crystal	symmetry	functional	remark	energy relative to the composition-weighted average of Sn3CdS4 and Pb3CdS4 in their Pm-3m forms [meV/atom]
SnPb2CdS4	P4/mmm, no. 123	LAK	doubtful: it includes the strain energy of another functional's geometry	2.069